Calculated properties

a V_O–H complex near the Si(001)/SiO₂ interface (5.3 Å into the amorphous SiO2 from interface 1) was studied in DFT (r2SCAN) (remark: one site in one model; not checked against measurements), where its binding energy (positive if bound) relative to a free H atom (charge +1 before and after) equals 4.93 eV, its binding energy (positive if bound) relative to a free H atom (charge 0 before and after) equals 1.05 eV, its binding energy (positive if bound) relative to a free H atom (Fermi level at the VBM of Si) equals 1.71 eV, its binding energy (positive if bound) relative to a free H atom (Fermi level at mid-gap of Si) equals 1.33 eV and its binding energy (positive if bound) relative to a free H atom (Fermi level at the CBM of Si) equals 1.05 eV.
Within hybrid DFT (HSE06), O_C + H near the SiO₂/4H-SiC interface on the (112̄0) face (2.5 Å into the 4H-SiC from interface 1) (remark: one site in one model; includes a wider rearrangement of the stack; not checked against measurements) is found to have a binding energy (positive if bound) relative to a free H atom (charge +2 before and after) of 2.94 eV.